Computed values

crystal; symmetry; case; theory; work function [eV]
(100) Au2 Ba1 Ca2 surface; I4/mmm; 7.2 Å film; r2SCAN+SOC; 2.8
(100) Ag2 Ru1 V1 surface; P4/nmm; 8.8 Å film; PBEsol; 4.3
Al2 In1 Zn2; -; (100) surface slab, about 10 Å thick (on the ordered crystal's own axes), with Tl for the outermost In; PBEsol; 4.3
(110) Al1 Mg3 Sc4 surface; P4/mmm; 4.9 Å film; PBEsol; 3.7